inverse Heusler CoMn₂Si | r²SCAN (remark: doubtful) | density of states within about 0.2 eV of the Fermi energy: 0.455 states/eV per atom | average band velocity magnitude at EF: 2.638 10⁵ m/s | degree of spin polarisation around EF: 100 % | highest spin moment of any atom: 3.166 Bohr magnetons
Ga₃InO₈Zn₂ (R3̄m, no. 166) | r²SCAN | static dielectric constant κ: 11.1